1. bare Rh(111), surface Rh atom (bonded to 9 Rh, and to O of the adsorbate; 0.1 Å above the adsorbate-free surface's top heavy atom) beside intact adsorbed EtCOOH, coverage 1.01 per nm²: r2SCAN on r2SCAN+rVV10 geometries ground-state q_Bader(Rh) 0.14 e, Bader charge of Rh with the core hole (hole charge included) 0.01 e